AgZnNiF6 (space group C2/c) | r2SCAN+U | hydrostatic pressure coefficient of the energy gap: -31.0 meV/GPa | theoretical dE_g/d ln V: 2.28 eV | theoretical change in the smallest direct energy gap per unit volumetric strain: 2.40 eV | relative change in magnetic moment per unit volumetric strain, (dM/M)/(dV/V): 0.02 | modulus of hydrostatic compression: 73.5 GPa
Ca3Ni2Ga4 (space group C2/m) | r2SCAN | real permittivity ε′ at 633 nm: -8.2 | optical dielectric constant (imaginary part, 633 nm): 19
Nb2W2Mo3 (space group C2/m) | r2SCAN | ΔE_f: -0.08 eV per atom
CaPdAs (space group P-6m2) | r2SCAN | unscreened Drude plasma frequency ħω_p: 5.18 eV | minimum unscreened plasma energy over polarizations: 3.47 eV | lowest-energy plasmon: 1.73 eV | onset of interband transitions: 0.59 eV | spectral width of the transmission window above the plasmon: 0.00 eV | solar-weighted absorptance of an optically thick sample: 48 %